Calculated properties

Task: estimate the r2SCAN+rVV10 result for a cadmium-on-magnesium substitution (site 2 of 2) in Mg₂ZrFeRh₄ (P4/mmm, No. 123) (sublattice concentration 1/8).
Answer: electronic DOS in a window of about ±0.4 eV centered on the Fermi energy 0.271 states/eV per atom, spin polarisation near the Fermi level 2.91 %, net spin magnetic moment per cell 17.19 μB and largest local magnetic moment (spin contribution) 3.503 μB

Task: estimate the HSE06 result for a neutral tellurium monovacancy (site 3 of 3) in Pb₈Se₃Te₅ (Pmm2, No. 25) (32 atoms/cell).
Answer: mean outward relaxation of the nearest neighbours around the defect -0.096 Å and maximum atomic displacement in the host lattice 0.891 Å

Q: What does N12-SX give for the (100) surface of HgZn2S3 (Imm2) (3.9 Å film)?
A: The theoretical E_g is 3.20 eV.

Q: What does HSE06 give for a (010)-oriented Cd₃SSe₂ surface (Cc, No. 9) (slab thickness = 12.7 Å)?
A: The average nearest-neighbour interatomic distance is 2.549 Å, the film thickness t from the outermost nuclear positions is 11.11 Å and the minimum interatomic distance is 2.469 Å.

Task: estimate the PBEsol result for Ca₂CdPAs (Cmc2₁, No. 36).
Answer: S-wave velocity of the polycrystalline material 2.762 km/s and Debye temperature Θ_D from the average sound velocity 316.5 K

Q: What does MS-B86bl give for a (110)-oriented KAg₃Te₂ surface (C2/m, No. 12) (slab thickness = 4.3 Å)?
A: The ionization potential is 4.37 eV.

Q: What does r2SCAN give for a silver-on-copper substitution (site 1 of 3) in Zr₂NiCu₃Si₄ (P-4m2, No. 115) (sublattice concentration 1/12)?
A: The electronic DOS in a window of about ±0.4 eV centered on the Fermi energy is 0.240 states/eV per atom.

Task: estimate the v2-sregTM result for Ca₂ZnO₃ (Immm, No. 71).
Answer: theoretical widest band gap in the vicinity of the Fermi level 2.953 eV and theoretical HOMO-LUMO gap 2.953 eV

Task: estimate the PBEsol result for a neutral tellurium monovacancy (next to 2 Sn, 1 Te and 1 Ti) in TiSn₃S₄Te₄ (C2/m, No. 12) (36 atoms/cell).
Answer: electronic DOS in a window of about ±0.4 eV centered on the Fermi energy 0.351 states/eV per atom

Task: estimate the HSE06+D3 result for scandium(III) selenide (P-3m1, No. 164).
Answer: theoretical direct band gap 2.865 eV
As measured, Sc2Se3 (Fddd) has a band gap of 2.13 eV.

Task: estimate the HSE06 result for Cs₂RbK₂LiBi₂ (R3m, No. 160).
Answer: crystal density 4.044 g cm⁻³, average nearest-neighbour interatomic distance 3.395 Å, a-axis lattice constant 6.337 Å, unit-cell edge length c 30.26 Å, average bond length from Rb to its 14 closest atoms 4.130 Å and average bond length from Cs to its 14 closest atoms 4.144 Å

Task: estimate the r2SCAN result for a silicon-on-antimony substitution in Al₄Sb₃P (P-43m, No. 215) (16.7% Si substitution).
Answer: a-axis lattice constant 5.938 Å, avg. dopant–NN distance (4 neighbors) 2.468 Å and relative change in volume per atom -2.959 %

Task: estimate the PBEsol result for Cu substituting for Mn in MnWO4 (P-1) (1 in 6).
Answer: substitutional energy 1.59 eV

Q: What does HSE06 give for yttrium hexaboride (Pm-3m, No. 221)?
A: The electronic DOS in a window of about ±0.4 eV centered on the Fermi energy is 0.108 states/eV per atom.

Task: estimate the r2SCAN result for a (110)-oriented Co₅CuGa₄ surface (P4/mmm, No. 123) (slab thickness = 8.0 Å).
Answer: net magnetization 0.69 μB per atom

Task: estimate the PBEsol result for Ti3AlN (Cmcm).
Answer: bulk modulus B 155 GPa